Computed values

* a-InGaZnO4 (cooling rate 3 K/ps), O atom (bonded to 1 In, 1 Ga and 1 Zn; to 1 In, 1 Ga and 2 Zn without the defect; 2.45 Å from the defect) at an O vacancy holding two H (charge +2; as one H on metal and a hydroxyl; the missing O was bonded to 1 In, 1 Ga and 1 Zn; nearest metals In at 2.0 Å, Ga at 2.0 Å, Zn at 2.5 Å, Zn at 2.9 Å and Ga at 2.9 Å): DFT (r2SCAN) (remark: such values missed their lab check; a learned potential made the glass) oxygen-17 quadrupolar coupling C_Q -4.46 MHz, η (EFG) 0.76